We ran CCSD(T)//ωB97X-D3(BJ) on the gas-phase dissociative ionization e⁻ + Mo(O)MeCl → MoMeCl + O⁺ + 2 e⁻ (remark: not checked against measurements; a large triples correction) and found that its reaction threshold energy from thermochemistry at 0 K is 20.32 eV. When the gas-phase DI channel e⁻ + SnF3(NH2) → 2e⁻ + SnF2(NH2)⁺ + F is calculated with B2GP-PLYP-D3(BJ)//ωB97X-D3(BJ) (remark: not checked against measurements; a structure keeps a stray imaginary mode), the reaction threshold energy from thermochemistry at 0 K is 13.41 eV. When the gas-phase dissociative electron attachment e⁻ + AlH2(OEt) → AlH(OEt)⁻ + H is calculated with ωB97M-V//ωB97X-D3(BJ) (remark: not checked against measurements), the reaction threshold energy from thermochemistry at 0 K is 2.42 eV. When the gas-phase dissociative electron attachment e⁻ + SiEt2Cl2 → SiEtCl2 + C2H5⁻ is calculated with r2SCAN-D4//ωB97X-D3(BJ) (remark: not checked against measurements), the reaction threshold energy from thermochemistry at 0 K is 3.89 eV.